Simulation summary

| compound | symmetry | method | calculated energy band gap [eV] |
|---|---|---|---|
| La4Mg3Fe2 | P2/m | DFT (r2SCAN) | 0.0 |
| C14H18Cl2CrN2 | P-1, #2 | hybrid DFT (HSE06) | 3.9 |
| K4AmNb5O15 | C2/m | DFT (r2SCAN) | 0.0 |
| In2Ag4Ca | R-3m, #166 | DFT (r2SCAN) | 0.0 |
| TiFeZnLaO6 | Pc, #7 | r2SCAN+U | 2.7 |
| Ca5Pb9MnSi9O33 | P-6 | r2SCAN+U | 2.7 |
| RbGeSbTe3 | P21/m | hybrid DFT (HSE06) | 1.0 |
| Co2CrMo | P4/mmm, #123 | DFT (r2SCAN) | 0.0 |